With r2SCAN meta-GGA, we obtain for Ce2Ru2Tl [Cmmm] a magnetic moment per atom of 0.00 μB/atom.

With r2SCAN meta-GGA, we obtain for Al2Ba3P4 [No. 62] a magnetic moment per atom of 0.00 μB/atom.

With r²SCAN+rVV10, we obtain for Bi2TlF7 [No. 14] a magnetic moment per atom of 0.00 μB/atom.

With r²SCAN+rVV10, we obtain for V2O11S2 [No. 15] a magnetic moment per atom of 0.00 μB/atom.

With r2SCAN meta-GGA, we obtain for Ga2CaGe2 [No. 164] a magnetic moment per atom of 0.00 μB/atom.

With r2SCAN meta-GGA, we obtain for ordered AgTe0.5S1.5 [No. 9] a magnetic moment per atom of 0.00 μB/atom.

Calculations on LiBH4 phase III with r2SCAN meta-GGA yield a magnetic moment per atom of 0.00 μB/atom.

Calculations on ZnMg2As2 [No. 156] with r²SCAN+rVV10 yield a magnetic moment per atom of 0.00 μB/atom.